Simulation summary

ZnMoN2 (P63mc, hexagonal) was studied in r²SCANh, where its theoretical least direct gap equals 2.04 eV, its theoretical band gap with spin-orbit coupling equals 0.54 eV, its density equals 7.55 g/cm³ and its energy above competing phases equals 6 meV/atom.